At the r²SCAN+rVV10 with HSE06 band edges level, hexagonal GaN(11-20) with a BiGaO3(001) overlayer shows a valence band lineup (BiGaO3 measured from GaN) of -0.328 eV and a conduction band lineup (BiGaO3 measured from GaN) of -0.587 eV. At the r²SCAN+rVV10 with HSE06 band edges level, P21/m HfS3(001) on P42/mnm GeO2(110) shows a valence band lineup (HfS3 measured from GeO2) of 2.72 eV and a conduction band lineup (HfS3 measured from GeO2) of 0.912 eV. At the r²SCAN+rVV10 with HSE06 band edges level, CsF(100) with a WSe2(0001) overlayer shows a valence band lineup (WSe2 measured from CsF) of 1.78 eV and a conduction band lineup (WSe2 measured from CsF) of -4.15 eV. At the r²SCAN+rVV10 with HSE06 band edges level, GaGeTe(0001) with a MgI2(0001) overlayer shows a valence band lineup (MgI2 measured from GaGeTe) of -2.18 eV and a conduction band lineup (MgI2 measured from GaGeTe) of 1.15 eV. According to r²SCAN+rVV10 with HSE06 band edges, P42/mnm MgF2(100) on Cmcm NaAlF4(010), fit 2 has a valence band lineup (MgF2 measured from NaAlF4) of -1.30 eV and a conduction band lineup (MgF2 measured from NaAlF4) of -0.961 eV. At the r²SCAN+rVV10 with HSE06 band edges level, Sr3BiN(110) with a rhombohedral LaAlO3(11-20) overlayer shows a valence band lineup (LaAlO3 measured from Sr3BiN) of -4.94 eV and a conduction band lineup (LaAlO3 measured from Sr3BiN) of -0.426 eV. At the r²SCAN+rVV10 with HSE06 band edges level, HfO2(001) (Pbca) with a rhombohedral Al2O3(01-12) overlayer shows a valence band lineup (Al2O3 measured from HfO2) of -0.282 eV and a conduction band lineup (Al2O3 measured from HfO2) of 1.90 eV. At the r²SCAN+rVV10 with HSE06 band edges level, P-3m1 ZrS2(0001) on Fm-3m Cs2SnCl6(111) shows a valence band lineup (ZrS2 measured from Cs2SnCl6) of 1.06 eV and a conduction band lineup (ZrS2 measured from Cs2SnCl6) of -1.19 eV.